{"formula": "near-interface Si dangling bond with two O and one Si back-bonds at SiO2 on Si(110)", "case": "1.4 Å into the amorphous SiO2 from interface 1, total charge 0, reaction: Si-F + H2O → Si-OH + HF", "xc": "r²SCAN + transition-state theory with a kT/h prefactor", "remark": "one path at one site in one model; a route with other bond changes is lower; not checked against measurements", "lg(k_f/s⁻¹), ZPE-corrected, at 125 °C": -8.5, "lg(k_f/s⁻¹), ZPE-corrected, at 400 °C": 0.5}
{"formula": "Si_3≡C• defect near the interface of SiO2 on the polar faces of 4H-SiC", "case": "0.8 Å into the 4H-SiC from interface 2, the C face, (000-1), of 4H-SiC against SiO2, total charge 0, reaction: C-H + NH3 → C-NH2 + H2", "xc": "r²SCAN+rVV10 + transition-state theory with a kT/h prefactor", "remark": "one path at one site in one model; not checked against measurements", "lg(k_f/s⁻¹), ZPE-corrected, at 125 °C": -46.0, "lg(k_f/s⁻¹), ZPE-corrected, at 400 °C": -21.7, "log10 of the ZPE-corrected reverse rate constant in s⁻¹ at 125 °C": -28.4, "log10 of the ZPE-corrected reverse rate constant in s⁻¹ at 400 °C": -11.3}
{"formula": "regular Ga-O bond near the interface of SiO2 on the polar faces of GaN", "case": "0.0 Å into the GaN from interface 1, the Ga face, (0001), of GaN against SiO2, total charge 0, reaction: among the atoms of Ga-O + HF, a step that breaks Ga-O, Ga-F and O-H and forms Ga-F, Ga-O and O-H", "xc": "r²SCAN+rVV10 + transition-state theory with a kT/h prefactor", "remark": "one path at one site in one model; a more direct path may be much lower; may include a change elsewhere in the stack; not checked against measurements", "lg(k_f/s⁻¹), ZPE-corrected, at 125 °C": 7.3, "lg(k_f/s⁻¹), ZPE-corrected, at 400 °C": 9.8, "log10 of the ZPE-corrected reverse rate constant in s⁻¹ at 125 °C": -0.9, "log10 of the ZPE-corrected reverse rate constant in s⁻¹ at 400 °C": 5.0}
{"formula": "vacant O site near the interface of orthorhombic-phase HfO2(100) on amorphous SiO2", "case": "0.6 Å into the amorphous SiO2 from interface 1, total charge +1, reaction: H in the O vacancy → the vacancy + H on a nearby anion", "xc": "HSE06 + transition-state theory with a kT/h prefactor", "remark": "one path at one site in one model; not checked against measurements", "lg(k_f/s⁻¹), ZPE-corrected, at 125 °C": -16.1, "lg(k_f/s⁻¹), ZPE-corrected, at 400 °C": -4.0, "log10 of the ZPE-corrected reverse rate constant in s⁻¹ at 125 °C": 7.9, "log10 of the ZPE-corrected reverse rate constant in s⁻¹ at 400 °C": 10.2}
{"formula": "SiO2 on Si0.75Ge0.25(001) strained to Si", "case": "Si dangling bond (backed by two Si and one Ge, a centre of the Pb family) near the interface, 0.9 Å into the Si0.75Ge0.25 from interface 1, total charge +1, reaction: Si-H → H in one of that atom's back bonds", "xc": "HISS + transition-state theory with a kT/h prefactor", "remark": "one path at one site in one model; a carrier stays in the bands, so the reacting atoms have another charge; the same calculation in HSE06 missed its lab check", "lg(k_f/s⁻¹), ZPE-corrected, at 125 °C": -10.2, "lg(k_f/s⁻¹), ZPE-corrected, at 400 °C": -0.6}
{"formula": "intact Si–O bond close to the interface of SiO2 on Si0.5Ge0.5(001) strained to the Si lattice", "case": "0.8 Å into the amorphous SiO2 from interface 1, total charge 0, reaction: Si-O + H2 → Si-H + H-O", "xc": "r²SCAN + transition-state theory with a kT/h prefactor", "remark": "one path at one site in one model; not checked against measurements", "lg(k_f/s⁻¹), ZPE-corrected, at 125 °C": -27.4, "lg(k_f/s⁻¹), ZPE-corrected, at 400 °C": -10.7, "log10 of the ZPE-corrected reverse rate constant in s⁻¹ at 125 °C": 5.6, "log10 of the ZPE-corrected reverse rate constant in s⁻¹ at 400 °C": 8.8}
{"formula": "As DB with one Al, one Ga and one In back bond near the Al2O3/As-terminated In0.5Ga0.5As(001) interface", "case": "1.1 Å into the In0.5Ga0.5As from interface 1, the upper As-terminated (001) face of In0.5Ga0.5As against Al2O3, total charge 0, reaction: among the atoms of As• + NH3, a step that breaks As-As and N-H and forms As-H and As-N", "xc": "RPBE + transition-state theory with a kT/h prefactor", "remark": "one path at one site in one model; a more direct path may be much lower; not checked against measurements", "lg(k_f/s⁻¹), ZPE-corrected, at 125 °C": 1.6, "lg(k_f/s⁻¹), ZPE-corrected, at 400 °C": 6.4, "log10 of the ZPE-corrected reverse rate constant in s⁻¹ at 125 °C": 9.3, "log10 of the ZPE-corrected reverse rate constant in s⁻¹ at 400 °C": 11.0}
{"formula": "•Si≡Si3 defect near the HfSiO4/Si(001) interface", "case": "0.5 Å into the Si from interface 2, the lower (001) face of Si against HfSiO4, total charge 0, reaction: Si-H → H in one of that atom's back bonds", "xc": "HSE06 + transition-state theory with a kT/h prefactor", "remark": "one path at one site in one model; this method missed its lab check", "lg(k_f/s⁻¹), ZPE-corrected, at 125 °C": -7.6, "lg(k_f/s⁻¹), ZPE-corrected, at 400 °C": 1.0}
{"formula": "•Ge≡Ge3 defect near the SiO2/Ge(001) interface", "case": "1.1 Å into the Ge from interface 2, total charge 0, reaction: Ge• + HF → Ge-F + H", "xc": "RPBE + transition-state theory with a kT/h prefactor", "remark": "one path at one site in one model; a route with other bond changes is lower; not checked against measurements", "lg(k_f/s⁻¹), ZPE-corrected, at 125 °C": -13.0, "lg(k_f/s⁻¹), ZPE-corrected, at 400 °C": -2.2, "log10 of the ZPE-corrected reverse rate constant in s⁻¹ at 125 °C": 9.9, "log10 of the ZPE-corrected reverse rate constant in s⁻¹ at 400 °C": 11.4}